Simulation summary

When the reaction [C2H3O2]* + Ru(tmm)(CO)3 → [C2H3O2]Ru(tmm)(CO)2* + CO (Ru(tmm)(CO)3 = tricarbonyl(trimethylenemethane)ruthenium) at a full inhibitor layer of acetic acid (bound by AcOH + OH* → C2H3O2* + H2O; 4.1 per nm²) on non-crystalline TiO<sub>2</sub> with 4.1 surface OH groups per square nanometer (1.46 nm² cell, gas at 10 Pa) is calculated with transition-state theory on r²SCAN+rVV10 (remark: not checked against measurements; an unconfirmed saddle; one patch of a glass that a learned potential made; with estimated vibrations), the log10 of the frequency factor for reaction of the adsorbed molecule in s⁻¹ at 250 °C is 12.7 and the log10 of the rate constant from the adsorbed state in s⁻¹ at 250 °C is -5.8.

We ran transition-state theory on r²SCAN+rVV10 on the reaction O-[C5H13O2Si]* + Hf(NEtMe)4 → O-Hf(NEtMe)3* + [C5H13O2Si]NEtMe (Hf(NEtMe)4 = tetrakis(ethylmethylamido)hafnium) at a full inhibitor layer of trimethoxy(propyl)silane (bound by Si(nPr)(OMe)3 + H* → SiC5H13O2* + CH4O; 2.8 per nm²) on non-crystalline SiO<sub>2</sub> with 4.1 surface OH groups per square nanometer (1.45 nm² cell, gas at 10 Pa) (remark: not checked against measurements; a higher saddle may lie on the way; one patch of a glass that a learned potential made; the slab has a lower form; with estimated vibrations) and found that its log10 of the frequency factor for reaction of the adsorbed molecule in s⁻¹ at 250 °C is 8.7.

We ran transition-state theory on r²SCAN+rVV10 on the reaction O-[C6H11]* + HfCl4 → O-HfCl3* + [C6H11]Cl at a full inhibitor layer of 3-hexyne (bound by hexyne + H* → C6H11*; 2.7 per nm²), less one molecule per cell, on amorphous MoO<sub>3</sub> slab with a surface OH density of 4.1 per nm², modeling the native oxide on molybdenum (1.46 nm² cell, gas at 10 Pa) (remark: not checked against measurements; a structure isn't fully relaxed; from a constrained structure, not a true saddle; one patch of a glass that a learned potential made; with estimated vibrations) and found that its log10 of the frequency factor for reaction of the adsorbed molecule in s⁻¹ at 250 °C is 13.1 and its log10 of the rate constant from the adsorbed state in s⁻¹ at 250 °C is -6.3.

When the reaction SiMe2(C2H4CF3)(NMe2) → SiMe2(C2H4CF3)* + NMe2* (SiMe2(C2H4CF3)(NMe2) = (dimethylamino)dimethyl(3,3,3-trifluoropropyl)silane) on Ru(0001) (clean surface) (1.01 nm² cell, gas at 10 Pa) is calculated with transition-state theory on r²SCAN+rVV10 (remark: this method missed its lab check on sticking probabilities; crowded by its periodic images; with estimated vibrations), the log10 of the frequency factor for reaction of the adsorbed molecule in s⁻¹ at 250 °C is 12.3 and the log10 of the rate constant from the adsorbed state in s⁻¹ at 250 °C is 2.7.

When the reaction Hf(NEtMe)4 → HfC12H32N4(H)* (in which the surface's O-H bond parts, with what it took from the surface in brackets; Hf(NEtMe)4 = tetrakis(ethylmethylamido)hafnium) at a full inhibitor layer of butylphosphonic acid (bound by BuPO3H2 + OH* → PC4H10O3* + H2O; 3.3 per nm²) on non-crystalline HfO<sub>2</sub> with 6.7 surface OH groups per square nanometer (1.19 nm² cell, gas at 10 Pa) is calculated with transition-state theory on r²SCAN+rVV10 (remark: not checked against measurements; an unconfirmed saddle; one patch of a glass that a learned potential made; with estimated vibrations), the log10 of the frequency factor for reaction of the adsorbed molecule in s⁻¹ at 250 °C is 9.4 and the log10 of the rate constant from the adsorbed state in s⁻¹ at 250 °C is -5.0.

When the reaction [C5H13O2Si]* + Ru(tmm)(CO)3 → [C5H13O2Si]Ru(tmm)(CO)2* + CO (Ru(tmm)(CO)3 = tricarbonyl(trimethylenemethane)ruthenium) at a full inhibitor layer of trimethoxy(propyl)silane (bound by Si(nPr)(OMe)3 + H* → SiC5H13O2* + CH4O; 1.6 per nm²) on amorphous Ta2O5 with 4.7 OH per nm² (1.27 nm² cell, gas at 10 Pa) is calculated with transition-state theory on r²SCAN+rVV10 (remark: not checked against measurements; an unconfirmed saddle; one patch of a glass that a learned potential made; the slab has a lower form; with estimated vibrations), the log10 of the frequency factor for reaction of the adsorbed molecule in s⁻¹ at 250 °C is 13.3 and the log10 of the rate constant from the adsorbed state in s⁻¹ at 250 °C is -4.9.

We ran transition-state theory on r²SCAN+rVV10 on the reaction Hf(NMe2)4 → Hf(NMe2)3* + NMe2* (Hf(NMe2)4 = tetrakis(dimethylamido)hafnium) at a full inhibitor layer of diethyl sulfide (bound by Et2S → C2H5S* + C2H5*; 2.7 per nm²) on W(110) (clean surface) (1.48 nm² cell, gas at 10 Pa) (remark: not checked against measurements; the inhibitors move aside, over an unknown barrier; with estimated vibrations) and found that its log10 of the frequency factor for reaction of the adsorbed molecule in s⁻¹ at 250 °C is 8.2 and its log10 of the rate constant from the adsorbed state in s⁻¹ at 250 °C is -15.1.

We ran transition-state theory on r²SCAN+rVV10 on the reaction [C2F3O2]* + Hf(NMe2)4 → NMe2* + [C2F3O2]Hf(NMe2)3 (Hf(NMe2)4 = tetrakis(dimethylamido)hafnium) at a full inhibitor layer of CF3COOH (bound by CF3COOH + NH2* → C2O2F3* + NH3; 3.4 per nm²) on amorphous Si3N4 with 4.3 NH2 and 4.3 NH per nm² (1.16 nm² cell, gas at 10 Pa) (remark: not checked against measurements; an unconfirmed saddle; its edge-sharing tetrahedra may be unusually reactive; one patch of a glass that a learned potential made; the slab has a lower form; with estimated vibrations) and found that its log10 of the frequency factor for reaction of the adsorbed molecule in s⁻¹ at 250 °C is 9.2 and its log10 of the rate constant from the adsorbed state in s⁻¹ at 250 °C is -16.1.

When the reaction AsH3 → AsH2* + H* (opening one of the surface's Si-Si bonds) on H-terminated Si(110) (one H per top-layer Si atom) (1.25 nm² cell, gas at 10 Pa) is calculated with transition-state theory on r²SCAN+rVV10 (remark: this method missed its lab check on sticking probabilities; with estimated vibrations), the log10 of the frequency factor for reaction of the adsorbed molecule in s⁻¹ at 250 °C is 11.5 and the log10 of the rate constant from the adsorbed state in s⁻¹ at 250 °C is -9.2.

We ran transition-state theory on r²SCAN+rVV10 on the reaction O-H* + Hf(NMe2)4 → O-Hf(NMe2)3* + HNMe2 (Hf(NMe2)4 = tetrakis(dimethylamido)hafnium) at a full inhibitor layer of butylphosphonic acid (bound by BuPO3H2 + OH* → PC4H10O3* + H2O; 5.4 per nm²), less one molecule per cell, on non-crystalline Al<sub>2</sub>O<sub>3</sub> with 7.2 surface OH groups per square nanometer (1.11 nm² cell, gas at 10 Pa) (remark: not checked against measurements; from a constrained structure, not a true saddle; one patch of a glass that a learned potential made; the reference layer relaxed to a lower form; the slab has a lower form; with estimated vibrations) and found that its log10 of the frequency factor for reaction of the adsorbed molecule in s⁻¹ at 250 °C is 9.9 and its log10 of the rate constant from the adsorbed state in s⁻¹ at 250 °C is -44.1.

When the reaction SiMe3(NMe2) → SiMe3* + NMe2* (with further changes of bonds; SiMe3(NMe2) = (dimethylamino)trimethylsilane) on clean C54-TiSi<sub>2</sub>(001) surface (1.57 nm² cell, gas at 10 Pa) is calculated with transition-state theory on r²SCAN+rVV10 (remark: this method missed its lab check on sticking probabilities; includes a rearrangement of the surface; the slab has a lower form), the log10 of the frequency factor for reaction of the adsorbed molecule in s⁻¹ at 250 °C is 11.9 and the log10 of the rate constant from the adsorbed state in s⁻¹ at 250 °C is 1.5.

When the reaction AlMe2(OiPr) → C5H12AlO* + H* (by C-H scission; AlMe2(OiPr) = isopropoxodimethylaluminium) at a full inhibitor layer of acetylacetone (enol) (bound by Hacac → C5H7O2* + ½ H2; 2.7 per nm²) on Cu(111) (clean surface) (1.48 nm² cell, gas at 10 Pa) is calculated with transition-state theory on r²SCAN+rVV10 (remark: not checked against measurements; the inhibitors move aside, over an unknown barrier; with estimated vibrations), the log10 of the frequency factor for reaction of the adsorbed molecule in s⁻¹ at 250 °C is 13.1 and the log10 of the rate constant from the adsorbed state in s⁻¹ at 250 °C is -6.8.

When the reaction MoO2Br2 → MoO2Br* + Br* at a full inhibitor layer of butanethiol (bound by BuSH → C4H9S* + ½ H2; 5.6 per nm²), less one molecule per cell, on clean TiN(100) (1.78 nm² cell, gas at 10 Pa) is calculated with transition-state theory on r²SCAN+rVV10 (remark: not checked against measurements; from a constrained structure, not a true saddle; its electronic state is in doubt; the inhibitors move aside, over an unknown barrier; the reference layer relaxed to a lower form; the top may be a constrained point on the way into the layer; with estimated vibrations), the log10 of the frequency factor for reaction of the adsorbed molecule in s⁻¹ at 400 °C is 12.2 and the log10 of the rate constant from the adsorbed state in s⁻¹ at 400 °C is 8.0.

When the reaction Mo(NtBu)2(NMe2)2 → Mo(NtBu)(NMe2)2* + NtBu* (Mo(NtBu)2(NMe2)2 = bis(tert-butylimido)bis(dimethylamido)molybdenum) at a full inhibitor layer of butanethiol (bound by BuSH → C4H9S* + ½ H2; 5.9 per nm²), less one molecule per cell, on bare Mo(110) (1.54 nm² cell, gas at 10 Pa) is calculated with transition-state theory on r²SCAN+rVV10 (remark: not checked against measurements; a surface atom is drawn up, over an unknown barrier; from a constrained structure, not a true saddle; its electronic state is in doubt; with estimated vibrations), the log10 of the frequency factor for reaction of the adsorbed molecule in s⁻¹ at 250 °C is 9.5 and the log10 of the rate constant from the adsorbed state in s⁻¹ at 250 °C is -52.7.

We ran transition-state theory on r²SCAN+rVV10 on the reaction Ge2H6 → GeH3* + GeH3* (opening one of the surface's Si-Ge bonds) on hydrogen-passivated Si<sub>0.5</sub>Ge<sub>0.5</sub>(100)-(2×1) surface with a single H on every dimer atom (1.22 nm² cell, gas at 10 Pa) (remark: this method missed its lab check on sticking probabilities; a lower path may exist; one random arrangement of the alloy; with estimated vibrations) and found that its log10 of the frequency factor for reaction of the adsorbed molecule in s⁻¹ at 250 °C is 12.4 and its log10 of the rate constant from the adsorbed state in s⁻¹ at 250 °C is -10.9.